Task: estimate the scalar-relativistic PBE0 result for a neutral H atom interacting with a neutral As atom in vacuum (lowest electronic state found, head-on collision, by centre-of-mass energy) (remark: not checked against measurements).
Answer: distance of closest approach at 1000 eV 0.1667 Å and distance of closest approach at 3000 eV 0.0858 Å

Task: estimate the scalar-relativistic MP2 result for a neutral F atom interacting with a neutral Tl atom in vacuum (lowest electronic state found, head-on collision, by centre-of-mass energy) (remark: not checked against measurements; lacks spin-orbit coupling, which matters here).
Answer: distance of closest approach at 1 eV 1.534 Å, distance of closest approach at 3 eV 1.487 Å, distance of closest approach at 10 eV 1.375 Å, distance of closest approach at 30 eV 1.208 Å and distance of closest approach at 100 eV 0.969 Å